Calculated properties

| compound | space group | system | functional | remark | result |
|---|---|---|---|---|---|
| orthorhombic nickel monosilicide | Pnma | MnP-type phase, cell edges b < a < c, stretched along [110] with zero transverse and shear stresses | r²SCAN | the structure may change to another form before the highest stress | deformation energy ΔE at 12.8% strain in tension 118.7 meV per atom; deformation energy ΔE at 13.1% strain in tension 123.1 meV per atom; deformation energy ΔE at 13.8% strain in tension 131.6 meV per atom; deformation energy ΔE at 15% strain in tension 148.8 meV per atom; deformation energy ΔE at 17.5% strain in tension 182.8 meV per atom |
| InP | F-43m | in uniaxial strain normal to (100), lateral lattice held | r²SCAN | - | deformation energy ΔE at 1.2% strain in tension 1.2 meV per atom; deformation energy ΔE at 3% strain in tension 7.0 meV per atom; deformation energy ΔE at 6% strain in tension 27.3 meV per atom; deformation energy ΔE at 9% strain in tension 59.8 meV per atom; deformation energy ΔE at 12% strain in tension 103.6 meV per atom; deformation energy ΔE at 15% strain in tension 157.4 meV per atom |
| hexagonal tantalum nitride | P-6m2 | WC-type phase, uniaxially strained normal to (10-10), no Poisson relaxation | r²SCAN | - | deformation energy ΔE at 1.2% strain in tension 3.2 meV per atom; deformation energy ΔE at 3% strain in tension 19.2 meV per atom; deformation energy ΔE at 6% strain in tension 73.2 meV per atom; deformation energy ΔE at 9% strain in tension 155.6 meV per atom; deformation energy ΔE at 12% strain in tension 260.1 meV per atom; deformation energy ΔE at 15% strain in tension 380.1 meV per atom |
| rhombohedral lithium tantalate | R3c | structure type LiNbO3, shear plane (01-12), shear direction [01-1-1], other σij = 0 | r²SCAN | - | strain energy at 14.9% shear strain 57.3 meV per atom; strain energy at 15.8% shear strain 63.6 meV per atom |